compound, space group, system, method, remark, result
orthorhombic SnZnK2, "Cmcm, no. 63", start: r²SCAN, GW (G₀W₀@r2SCAN), -, theoretical band-gap energy 0.85 eV
monoclinic Mg2BO4H, "P2_1, no. 4", -, r2SCAN+rVV10, -, modulus of rigidity (G) 23 GPa; Young modulus 53 GPa
orthorhombic CuLaSiTe4, "Pnn2, no. 34", -, r2SCAN+rVV10, -, net spin moment 0.00 μB/atom
rhombohedral BaHfB2O6, "R-3c, no. 167", -, PBE0, -, theoretical minimum direct band gap 7.47 eV; theoretical band gap with SOC 7.46 eV; ρ 5.49 g/cm^3; decomposition energy (negative if stable) -36 meV atom⁻¹
monoclinic AgLuCaTe3, "P2_1/m, no. 11", -, r2SCAN+rVV10, -, ρ 6.76 g/cm^3; decomposition energy (negative if stable) 8 meV atom⁻¹; crystal binding energy relative to isolated atoms 4.21 eV per atom
monoclinic WNF, "P2_1/c, no. 14", no spin, r2SCAN, -, atomic volume 12.4 A^3/atom
NiAs-type MgTe, -, -, "r2SCAN+rVV10, harmonic", -, "frequency of the lowest-lying optic mode at the Brillouin-zone centre (r²SCAN, imaginary taken as negative) 95 cm-1; r2SCAN wavenumber of the highest optical mode at Γ excluding the non-analytical term 311 cm-1; lowest cell-doubling phonon frequency (r2SCAN, negative if imaginary) 53 cm-1; most negative vibrational frequency with the r2SCAN meta-GGA (0 if all frequencies are real) 0 cm-1; maximum phonon wavenumber at the r2SCAN level 311 cm-1; ⟨ωph⟩ (r2SCAN) 140 cm-1"
tetragonal Nb2RuO6, "I4/mmm, no. 139", -, r2SCAN, -, theoretical band-gap energy 0.00 eV
triclinic Ti2BiO6, "P-1, no. 2", -, r2SCAN+rVV10, -, theoretical minimum direct band gap 2.58 eV
orthorhombic Cu2WBa, "Pmmn, no. 59", -, r2SCAN, -, atomic volume 23.3 A^3/atom
monoclinic Hf2AgSe4, "C2/c, no. 15", -, r2SCAN+rVV10, -, atomic volume 24.1 A^3/atom
tetragonal Tc2SmSi2, "I4/mmm, no. 139", no spin, r2SCAN, -, ρ 7.66 g/cm^3; density of states at the Fermi energy 0.885 per eV per atom
PtSi2As4, P-1, no spin, r2SCAN+rVV10, -, atomic volume 21.4 A^3/atom
orthorhombic Ti2HfO, "Cmmm, no. 65", (021)-oriented surface, r2SCAN, -, surface energy γ 2.12 J m-2
tetragonal Co2Th, "I4_1/amd, no. 141", -, the RPA on the volume (on r2SCAN's orbitals), -, RPA equilibrium volume 18.52 A^3/atom
monoclinic Co4Si3, "P2_1, no. 4", -, r2SCAN, the magnetic order is undecided, maximum magnetic moment on an individual atom 1.97 Bohr magnetons; net magnetization 0.30 T; abs((N_↑ − N_↓)/(N_↑ + N_↓)) at EF 17 %; E(lowest non-FM order) − E(FM) 0.0 meV per magnetic atom